DFT results

Compound	Symmetry	System	Method	Result
Ga₂In₂SSe₃	P3m1	substitutional germanium impurity at the gallium site (next to 1 In and 3 Se), ε_biaxial = +1%, strain plane (0001) in the ordered-cell basis, doping level 1/8	PBE+D3(BJ)	unit-cell parameter a 3.889 Å; c-axis lattice parameter 16.06 Å; average distance from the dopant site to its 4 nearest neighbors 2.602 Å; ΔV_atom/V_atom -0.011 %
Ge3As4	P-43m	-	PBE+D3(BJ)	B0 54 GPa
GaW₄S₈	F-43m	-	PET-OMat-S (machine-learned potential)	heat of formation -0.7 eV atom⁻¹
ZrTe2	P-3m1	neutral H interstitial, under -0.75% of biaxial strain in the (0001) plane, 27-atom cell	PBE+D3(BJ)	density of states within about 0.4 eV of the Fermi energy 0.360 states/eV per atom
InScYN₃ (110)	I4mm	7.1-Å-thick slab	DFT (PBE)	electron affinity χ 3.0 eV
Zn₂SSe (11-20)	P3m1	5.9-Å-thick slab	DFT (LDA)	ionization potential 6.1 eV
WTaSi₄ (010)	Cmmm	15.9-Å-thick slab	DFT (r2SCAN)	density of states within about 0.2 eV of the Fermi energy 0.273 states/eV per atom
MoTaSe₄	P-6m2	-	rev-vdW-DF2	unit-cell parameter a 3.377 Å; c-axis lattice parameter 12.97 Å